Calculated properties

With r2SCAN meta-GGA, we obtain for ZnCd$_{5}$S$_{5}$Te [#156] an incompressibility of 58 GPa.
With HSE06 hybrid DFT, we obtain for Sc$_{4}$SrPbO$_{8}$ [#162] a V/N of 16.6 Å3/atom.
Calculations on In4SeS4 [C2/m] with PET-MAD-S 1.6 (machine-learned potential) yield a heat of formation of -0.67 eV per atom.
With MACE-MPA-0 (machine-learned potential), we obtain for K$_{6}$OSe$_{2}$ [#164] a lowest zone-center optical phonon frequency (negative if imaginary) of -40.27 cm⁻¹.